Calculated properties

We ran r2SCAN on K3P in P-3c1 and found that its computed minimum direct energy gap is 0.70 eV.
When AuCdSn3 in R3m is calculated with r2SCAN, the mass per unit volume is 7.72 g cm⁻³, the formation energy ΔEcp relative to the most competing phases is 93 meV atom⁻¹, the cohesive energy of the solid is 2.88 eV/atom and the density of states at the Fermi level is 0.28 per eV per atom.
We ran r2SCAN+U on monoclinic Na2NiRhO6 in C2/c, monoclinic and found that its computed band gap Eg is 0.97 eV.
We ran r2SCAN on NaMnO2 in Pmmn and found that its ΔEf is -2.08 eV/atom.
We ran r2SCAN on triclinic RhGe3BP4 in P1, triclinic and found that its ΔEf is -0.35 eV/atom.
We ran r2SCAN on tetragonal Nb4Co8Al3Si in I4/mmm, tetragonal and found that its mass per unit volume is 7.63 g cm⁻³, its formation energy ΔEcp relative to the most competing phases is 17 meV atom⁻¹, its cohesive energy of the solid is 5.39 eV/atom and its density of states at the Fermi level is 0.13 per eV per atom.
We ran r2SCAN+U+rVV10 on tetragonal Mn2VF6 in P42/mnm, tetragonal and found that its net magnetic moment μ is 0.00 Bohr magnetons per atom.
We ran HSE06 on cubic Sr2HgSn in Fm-3m, cubic and found that its computed minimum direct energy gap is 0.58 eV.
When orthorhombic URe2 is calculated with PBE, the net magnetic moment μ is 0.11 Bohr magnetons per atom.
When triclinic C5H3NCl4 in P1, triclinic is calculated with r2SCAN+D4, the volume is 16.8 Å3/atom.
When (PH4)(H2PO2) in Cmme is calculated with r2SCAN+D4, the ΔEf is -0.59 eV/atom.
We ran PBE on orthorhombic MgFeGe in Pnma, orthorhombic and found that its ΔEf is -0.13 eV/atom.
We ran HSE06 on cubic Li2CdSn in F-43m, cubic and found that its computed band gap Eg is 0.00 eV.
When NiFe2S2 in C2 is calculated with r2SCAN+rVV10, the volume is 14.3 Å3/atom.
We ran r2SCAN on orthorhombic Sc4Ru7Ge2As4 in Fmm2, orthorhombic and found that its shear modulus is 107 GPa and its Young modulus is 268 GPa.
We ran PBEsol+DMFT at 600 K on KCo2O4 in C2/m (double counting: following, kelvin: 600) and found that its DMFT magnetic-ion character of the band-edge states (lesser of the two edge values, 0 if there is no gap or a broad band defines it) is 0.0 %.
We ran PBEsol on tetragonal ordered ZnTe0.8S0.2 in I-4m2, tetragonal and found that its ΔEf is -0.45 eV/atom.
When rhombohedral Ca2PCl in R-3m, rhombohedral is calculated with r2SCAN, the computed band gap Eg is 1.81 eV.
We ran r2SCAN+U+rVV10 on tetragonal lithium manganese(III) oxide in I41/amd, tetragonal and found that its mass per unit volume is 4.45 g cm⁻³ and its density of states at the Fermi level is 0.13 per eV per atom. In experiments on LiMnO2 (orthorhombic, Pmmn), the density is 4.2 g/cm³.
We ran r2SCAN on TiSiP2N6 in C2/c and found that its volume is 9.0 Å3/atom.
We ran r2SCAN on Zr2As in P4/nmm and found that its net magnetic moment μ is 0.00 Bohr magnetons per atom.
We ran r2SCAN on tetragonal GaIrO4 in I41md, tetragonal and found that its net magnetic moment μ is 0.00 Bohr magnetons per atom.
When hexagonal Lu2InC in P63/mmc, hexagonal is calculated with r2SCAN, the K0 is 82 GPa.
When orthorhombic Ba2ZnSb2 in Ibam, orthorhombic is calculated with r2SCAN+rVV10, from the elastic constants, the compressional wave speed in the polycrystal is 3.39 km s⁻¹, the transverse elastic wave velocity vt of the polycrystalline material is 1.90 km s⁻¹ and the elastic Debye temperature is 190 K.
We ran r2SCAN+rVV10, averaged at 300 K on tetragonal K3NaW2Tc2O12 in I-42d, tetragonal and found that its ⟨mh*⟩ is 1.38 mₑ.
When HgIBr in Cmc21 is calculated with r2SCAN+rVV10, the mass per unit volume is 6.33 g cm⁻³, the formation energy ΔEcp relative to the most competing phases is 6 meV atom⁻¹ and the cohesive energy of the solid is 1.66 eV/atom.
When hexagonal CeCoP in P63/mmc, hexagonal is calculated with r2SCAN, the site magnetic moment (max.) is 0.79 μ_B, the μ_0M_s is 0.02 T and the Fermi-level spin polarization magnitude is 64 %.
When tetragonal CsSn2Cl5 in I4/mcm, tetragonal is calculated with r2SCAN, the optical dielectric constant calculated with r2SCAN is 3.78.
We ran r2SCAN+rVV10 on Co2PdTa4Se12 in C2/m and found that its mass per unit volume is 7.74 g cm⁻³, its formation energy ΔEcp relative to the most competing phases is -29 meV atom⁻¹, its cohesive energy of the solid is 4.99 eV/atom and its density of states at the Fermi level is 0.05 per eV per atom.
We ran r2SCAN on Li4TiO4 in P-43m and found that its mass per unit volume is 2.73 g cm⁻³, its formation energy ΔEcp relative to the most competing phases is 87 meV atom⁻¹ and its cohesive energy of the solid is 4.98 eV/atom.
We ran r2SCAN on tetragonal CaCu4Al8 in I4/mmm, tetragonal and found that its ΔEf is -0.29 eV/atom.
When orthorhombic aluminium oxyiodide in Pca21, orthorhombic is calculated with HSE06, the computed minimum direct energy gap is 2.80 eV.